First-principles data

GaAl4P3As2 (Imm2, no. 44), +3% biaxial (001) strain at constant perpendicular cell length | PBE0@PBE | theoretical band gap: 2.75 eV
Cd4Sb6ICl (C2, no. 5) | HSE06 hybrid DFT | theoretical band gap: 1.47 eV
CoNiGeSi (Pmn21, no. 31) | TPSS | theoretical band gap: 0.00 eV
PbCdSe2 (Pmn21) | DFT-LDA (remark: doubtful: the gap is so narrow that the bands may be crossed or inverted) | theoretical band gap: 0.13 eV
HfTaS2Te2, freestanding sheet, +0.5% in-plane biaxial strain | r2SCAN meta-GGA | theoretical band gap: 0.00 eV
HgPbSTe (R3m) | HSE03 | theoretical band gap: 0.46 eV
CuCdScO3 (P3m1), at 8 GPa | DFT-LDA | theoretical band gap: 0.00 eV
kyanite (Al2SiO5) (P-1, no. 2), uniaxial [001] strain of -1.5% | HSE06@PBE | theoretical band gap: 7.83 eV; vs lab value: unstrained Al2SiO5 (kyanite, P-1): band gap = 9.4 eV (300 K, normal-incidence specular reflectance)
SnGe2C3 (Cm, no. 8) | HSE06@PBE | theoretical band gap: 2.17 eV
TiPtNi2Si4 (Pm), on the lattice of HfPtNi2Si4 | revTPSS | theoretical band gap: 0.00 eV
cristobalite-type BPO4, (001) in-plane biaxial strain of +1.5% | r2SCAN meta-GGA | theoretical band gap: 8.20 eV
ScGaAl2N4 (P-42m, no. 111) | GW (G₀W₀@PBE) | theoretical band gap: 4.20 eV